Computed values

We ran LAK on r2SCAN geometries on an O atom (bonded to 1 Ga and 2 Zn at 1.82 to 1.98 Å) in amorphous gallium-zinc oxide (2:1 Ga:Zn) (no defects, quench #3) (remark: such values missed their lab check; a learned potential made the glass) and found that its ¹⁷O NMR quadrupolar coupling parameter C_Q is 4.47 MHz.
When an O atom (bonded to 3 In and 1 Zn; 2.40 Å from the defect) at interstitial H (charge -1; as H on metal; nearest metals In at 1.9 Å, In at 1.9 Å, In at 2.3 Å, In at 3.0 Å and Zn at 3.6 Å) in amorphous In-Zn oxide (In:Zn = 5:1) is calculated with HSE06 on r2SCAN geometries (remark: such values missed their lab check; a learned potential made the glass; usually not the lowest form at this charge), the ¹⁷O NMR quadrupolar coupling parameter C_Q is -2.41 MHz.
We ran harmonic transition-state theory on rev-vdW-DF2 on the reaction Hf(CH3)2(NH3)Cp2* → Hf(CH3)2Cp2* + NH3* on Hf/N-terminated HfN(100) (remark: this method missed its lab check on barriers; an adsorbate's ring lies on the surface, and has nearly left its metal; no saddle was found on the path) and found that its log10 k_f(200 °C) in s⁻¹ is 5.9, its log10 k_f(300 °C) in s⁻¹ is 7.4 and its log10 k_f(400 °C) in s⁻¹ is 8.5.
When the reaction Ti(C6H6)* → Ti(cyclo[CCHCHCHCHCH])* + H* on Si/Ti-terminated Ti5Si3(0001) is calculated with rev-vdW-DF2 (remark: this method missed its lab check; the program warned about an electronic state), the E_TS − E_IS, with the adsorbed reactant as initial state is 0.76 eV.
We ran r2SCAN+rVV10 on one H2 molecule in a-Hf2Si2O5N2 (site of lowest insertion energy in one supercell, nearest atom of the unperturbed glass 2.58 Å from its center, tightest contact H–O 2.39 Å, thermal motion neglected) (remark: a learned potential made the glass) and found that its highest harmonic frequency from the guest-only partial Hessian is 4380 1/cm, its harmonic vibrational frequency of the guest's 2nd highest mode with the glass atoms frozen is 500 1/cm, its 3rd highest harmonic normal-mode frequency of the gas species with the glass network fixed is 380 1/cm, its harmonic wavenumber ν̃ of the 4th highest guest mode in a rigid glass matrix is 300 1/cm and its harmonic wavenumber ν̃ of the 5th highest guest mode in a rigid glass matrix is 200 1/cm.
We ran PBEsol on monoclinic (P21/c) Hf0.5Zr0.5O2 with Be on 3.12% of the cation sites and compensating vacancies on 1.56% of the O sites (clamped to the polar phase's (001) plane at +2% biaxial strain, in its own lowest orientation, one quasi-random Zr16Hf15BeO63 cell) (remark: not checked against measurements) and found that its energy difference from the polar Pca2_1 film, E − E_film(Pca2_1) is -86.1 meV per formula unit.
When a tungsten substitutional on ruthenium in ruthenium monosilicide (space group Pm-3m) is calculated with PBEsol on r2SCAN geometries (remark: not checked against measurements; may not be converged with the cell's size), the dissolution energy of W with elemental bulk W and Ru as reference states is 1.40 eV.
When interstitial fluorine in zinc-blende aluminum phosphide (net charge -1 per defect, number density 1 x 10^20/cm^3, scattering by free charge carriers excluded) is calculated with r2SCAN + T-matrix and Boltzmann transport (remark: this method missed its lab check on dopants that give free carriers; the defect's scattering is probably a little low; rough, as an atom is too loosely held to be harmonic), the average phonon-defect scattering rate at 1 THz is 0.27 ns⁻¹, the average phonon-defect scattering rate at 1.5 THz is 5.9 ns⁻¹, the average phonon-defect scattering rate at 2 THz is 37 ns⁻¹, the average phonon-defect scattering rate at 3 THz is 87 ns⁻¹, the average phonon-defect scattering rate at 4 THz is 110 ns⁻¹ and the average phonon-defect scattering rate at 6 THz is 84 ns⁻¹.
When the splitting of the silicon model compound Si(SiH3)3-SiH3 at the Si-Si bond by the OH⁻ anion in water (associative pathway, 3 additional explicit waters, etchant concentration 1 mol/L) is calculated with LC-ωPBE-D3(BJ)/SMD//B3LYP-D4 (remark: this method missed its lab check; the change with temperature is unreliable), the lg(k/s⁻¹) per bond from Eyring theory at 80 °C and c(etchant) = 1 mol/L is 0.0.
When a Zn atom (with a share of the trapped electrons; neighbours O at 1.95, 2.00 and 2.09 Å; nearest metal Zn at 2.59 Å; 4.69 Å from the defect) at interstitial H (charge -1; as a hydroxyl; nearest metals Zn at 2.3 Å, Zn at 2.5 Å, Zn at 2.5 Å, Zn at 2.6 Å and Ga at 2.9 Å) in a-In–Ga–Zn–O with cation ratio In:Ga:Zn = 1:1:4 is calculated with LAK on r2SCAN geometries (remark: such values missed their lab check; a learned potential made the glass; it may ionize in a larger cell; metals trap two of the electrons, and in HSE06 such forms are almost never as stable as charge +1; includes a lasting rearrangement of the glass), the ⁶⁷Zn NQCC (C_Q) is 20.7 MHz and the η_Q is 0.74.
When substitutional mercury in cubic diamond (carbon) (charge 0, spin 1, about C2v symmetry, nucleus: C with 3 C at 1.47 to 1.51 Å and 1 Hg at 1.91 Å, 3.14 Å from the atom with the most spin, mean of 2 alike) is calculated with r2SCAN on HSE06 geometries, the atomic spin population (Voronoi partitioning) is 0.134 electrons.
When oxygen vacancy in amorphous In–Ga–Mg–O (In:Ga:Mg = 1:1:1) (E_F at the CBM, referenced to ½O2) is calculated with r2SCAN (remark: a learned potential made the glass; not checked against measurements), the root-mean-square deviation of the formation energy from its site average, charge +2 is 0.57 eV.
We ran r2SCAN on the recoil ejection of ZrF from the surface of fluorinated monoclinic ZrO2(-111) surface with 18.0 F atoms per nm² (outward normal recoil of the whole ZrF group, 3 Zr-O and 4 Zr-F bonds to the surface, Zr 1.80 Å below the highest atom, 1.33 nm² cell at 0 K) (remark: not checked against measurements) and found that its unrelaxed binding energy of ZrF (cost of removal as a neutral unit, all atoms fixed) is 19.89 eV.
When a gold substitutional on aluminum in ordered AlSb0.75As0.25 (space group P-43m) (alloy with an ordered atomic arrangement) is calculated with G0W0@r2SCAN + r2SCAN+rVV10 relaxation energies (remark: spin-orbit coupling matters here, and is left out; less sure for a partly filled d or f shell; not converged with the cell's size; not checked against measurements), the charge-state transition level (-/2-) referenced to the VBM is 1.03 eV.
When Si on Hf's site next to Ta on Hf's site in monoclinic HfO2 (space group P21/c) (charge 0, spin 1/2, about C1 symmetry, nucleus: Ta with 7 O at 1.97 to 2.24 Å, part of the defect, 4.0 Å from the atom with the most spin) is calculated with HSE06 (remark: transition-metal guests' couplings missed their lab check; the PAW potential made test molecules' isotropic parts too large; the isotropic part lacks core polarization; in a test radical the isotropic part was over 25% off the all-electron value), the principal ¹⁸¹Ta HFCC (lowest in magnitude) is -9.16 MHz, the intermediate-magnitude principal value of the ¹⁸¹Ta hyperfine coupling tensor is -12.3 MHz and the ¹⁸¹Ta hyperfine tensor principal value of largest magnitude is -13.1 MHz.
We ran HSE06 on a defect pair of a fluorine substitutional on oxygen and a strontium substitutional on lanthanum in hexagonal lanthanum oxide (charge +1, spin 1/2, on the O site with 6 La at a mean 2.73 Å, about C1 symmetry, nucleus: Sr with 6 O at 2.38 to 2.83 Å and 1 F at 2.82 Å, part of the defect, 2.83 Å from the atom with the most spin) (remark: a lower, rearranged state exists; the isotropic part lacks core polarization) and found that its strontium-87 hyperfine tensor eigenvalue closest to zero is 2.50 MHz, its ⁸⁷Sr hyperfine principal value A_2 (ordered by magnitude) is 4.66 MHz and its ⁸⁷Sr principal hyperfine coupling constant of largest magnitude is 4.78 MHz.
We ran rev-vdW-DF2//r2SCAN+rVV10 on the reaction O-H* + O-SiH(NMe2)2* → (O)2SiH(NMe2)* + HNMe2 (later ligand exchange; following O-H* + SiH(NMe2)3 → O-SiH(NMe2)2* + HNMe2; the grafted Si is bonded to one O of the surface) on hydroxylated α-Al2O3(0001), with 15.3 bridging OH per nm² (1.37 nm² cell) (remark: r2SCAN+rVV10 missed its lab check on barriers; a higher saddle may lie on the way; a lower path may exist) and found that its E_act is 0.76 eV.
We ran ωB97M-V/C-PCM//B3LYP-D4 on the Si–Si bond-breaking reaction in H2O solution between the NH2O⁻ anion and a corner SiF-Si unit of the H-saturated Si10 cage representing a silicon (111) facet (associative pathway, 3 additional explicit waters, etchant concentration 1 mol/L) (remark: this method missed its lab check) and found that its ΔG(separated reactants → product complex) at 25 °C is -128.1 kJ mol⁻¹.
We ran r2SCAN on Al-Mo co-doped m-Hf0.5Zr0.5O2 (P21/c), 12.5 cat% Al and 6.25 cat% Mo (fully relaxed, single Hf13Zr13Al4Mo2O64 SQS) (remark: not checked against measurements) and found that its direction-averaged optical permittivity is 4.73.
When gaseous NO2 (name: nitrogen dioxide) is calculated with binary-encounter-Bethe (BEB) theory on G0W0 levels//ωB97X-D3(BJ) (remark: not checked against measurements), the total cross section for ionization by electron impact at 12 eV is 0.0167 Å², the total cross section for ionization by electron impact at 15 eV is 0.207 Å², the total cross section for ionization by electron impact at 20 eV is 0.766 Å², the total cross section for ionization by electron impact at 30 eV is 2.11 Å², the total cross section for ionization by electron impact at 50 eV is 3.56 Å² and the total cross section for ionization by electron impact at 70 eV is 4.13 Å².
When a gold substitutional on germanium in ordered GeSe0.25S0.75 (space group P-1) (ordered alloy, Wyckoff site 2i with 2 S and 1 Se neighbors at an average distance of 2.48 Å, chemical potentials of the pure elements) is calculated with r2SCAN+rVV10 with HSE06 band edges (remark: not checked against measurements), the formation energy for E_F in the middle of the band gap is 0.88 eV and the equilibrium charge state for a mid-gap Fermi level is -1 e.
When a C atom (bonded to 3 H and N) of intact adsorbed HNEtMe on Ru(0001)-(2×2) with 0.25 ML of O in hcp sites (at a coverage of 0.99/nm²) is calculated with RPBE ΔSCF on r2SCAN+rVV10 geometries (remark: its lab check passed, but had no case like this), the C 1s core-level binding energy (CLBE, Fermi-level reference, aligned to one measured peak) is 285.45 eV.
We ran ωB97M-V/SMD//B3LYP-D4 on the splitting of the silicon model compound SiH(SiH3)2-SiH3 at the Si-Si bond by the OH⁻ anion in water (no additional explicit waters, 1 M etchant, associative pathway) (remark: this method missed its lab check; with so few waters the separated reactants lie too high, so the etchant seems too reactive) and found that its electronic energy of the post-reactive complex measured from the reactants at infinite separation is -108.2 kJ mol⁻¹.
We ran ωB97M-V//ωB97X-D3(BJ) on TiCl3(hfac) + e⁻ → TiCl3 + hfac⁻ (gas-phase DEA) (hfac: hexafluoroacetylacetonato) (remark: not checked against measurements) and found that its reaction threshold energy from thermochemistry at 0 K is -0.49 eV.